Within r2SCAN, a neutral tellurium-on-selenium antisite in SeTeY2 [R3m] (28-atom supercell) is found to have a mean outward relaxation of the nearest neighbours around the defect of 0.104 Å and a max. displacement of host atoms of 0.111 Å.

Within MACE-MPA-0 (machine-learned potential), the (11-20) face of CoFeMn2 [R3m] (7.3 Å thick layer) is found to have a surface energy σ of 2.66 J m-2.

Within r2SCAN+D3(BJ), a neutral boron vacancy defect in B2BaGa2O7 [Cmcm] (24-atom simulation cell, with respect to the elemental phases) (remark: doubtful: it includes the strain energy of another functional's geometry) is found to have an E_form of 11.13 eV.

Sc substituting for Ni in NiO [R-3m] (1 in 14) was studied in mBEEF (remark: doubtful: it includes the strain energy of another functional's geometry), where its substitution energy E_sub equals -4.13 eV.